r²SCAN predicts that BeAl2GeN4 [I-4] has a static dielectric constant of 8.7. r2SCAN+rVV10 predicts that SrPb2O [I4/mmm] has an atomic volume of 24.0 Å3/atom. Meep, on r2SCAN with the gap of HSE06 gives O2 Sb1 Tl1 [C2/c, No. 15] a polarization extinction ratio (PER) of the wire grid at 248 nm of 42.3 dB and a transmission of the wire grid at 248 nm of 42 %. r2SCAN+rVV10 predicts that Au1 Bi1 Sb1 [P213, No. 198] has a formation energy from the elements of -0.03 eV/atom. phonons alone in r2SCAN, at 300 K predicts that Cu2 Na1 O3 [Pmmn, No. 59] (spin-orbit: if heavy) has a phonon-limited electrical resistivity at 300 K of 22.11 micro-ohm cm and an electron mean free path λ at 300 K (r2SCAN, with any SOC correction) of 8.1 nm. r²SCAN predicts that B3 C5 Li4 [P-6m2, No. 187] has an electrical resistivity due to phonon scattering at 300 K in the direction of highest conductivity, calculated with r²SCAN of 10.34 micro-ohm cm. isotropic Eliashberg theory in r2SCAN predicts that beta-tantalum metal [P42/mnm, No. 136] has a r2SCAN superconducting transition temperature from isotropic Eliashberg theory of 2.6 K. When Ta (Im-3m) is measured, the superconducting temperature is 4.4 K (zero magnetic field). linear response in PBEsol predicts that Rb3Po4O12 [Im-3m] has a dimensionless e-ph coupling constant of 0.62. r²SCAN predicts that Li3Mn3Sn2 [Cmmm] has an energy relative to competing phases of 63 meV/atom and a density of states at the Fermi energy of 0.21 per eV per atom. r2SCAN+rVV10 predicts that Cu1 Si1 Sr2 [R3m, No. 160] has a ρ of 3.53 g/cm^3, an energy relative to competing phases of 19 meV/atom, an atomisation energy per atom of 3.55 eV/atom and a density of states at the Fermi energy of 0.71 per eV per atom. linear response in PBEsol gives Al1 N5 Ti4 [I4/mmm, No. 139] a dimensionless e-ph coupling constant of 0.75. r2SCAN's bands fitted to HSE06's (with spin-orbit coupling) gives ZnSb2 [P41212] (temperature: 600, bands: hse06, carriers: holes, doping: 19) a HSE06+SOC band gap of the bands used of 1.26 eV. r²SCAN predicts that KGaTe2 [I4/mcm] has a bulk modulus K of 21 GPa. GGA-PBEsol gives the (21-30) facet of Al3 Os1 Ta2 [P63/mmc, No. 194] a work function Φ of 4.16 eV. phonons alone in r2SCAN, at 300 K gives As1 Rh2 [Fm-3m, No. 225] an electron mean free path λ at 300 K (r2SCAN, with any SOC correction) of 23.1 nm and an intrinsic (phonon-limited) resistivity ρe-ph at T = 300 K (r²SCAN plus SOC correction, if any) of 4.53 micro-ohm cm. r2SCAN+rVV10 predicts that Fe1 Ru1 Sn1 Zr1 [F-43m, No. 216] has a formation energy from the elements of -0.35 eV/atom.